We ran MACE-MPA-0 (machine-learned potential) on tetragonal Hg$_3$S$_2$Te [I4/mmm] and found that its heat of formation is 0.03 eV atom⁻¹.
We ran DFT-PBE on rhombohedral CoNi$_2$TeO$_6$ [R3] (-1.5% biaxial strain in the (0001) plane) and found that its lattice strain Δd/d$_0$ of the (0001) planes is 1.558 %.
We ran DFT-PBE on cubic Cs$_2$TlNiF$_6$ [Fm$\bar{3}$m] and found that its net magnetic moment μ is 0.10 μB/atom.
When orthorhombic FeCoPdRh [Pmmm] is calculated with vdW-DF-cx, the net magnetic moment μ is 1.37 μB/atom.